Within B2GP-PLYP-D3(BJ)//ωB97X-D3(BJ), the THF-ligated CoCl2 losing atomic Cl in the gas phase to form CoCl(thf) (thf: tetrahydrofuran) (remark: not checked against measurements; spin-contaminated) is found to have a bond dissociation energy (BDE) at 0 K of 3.68 eV.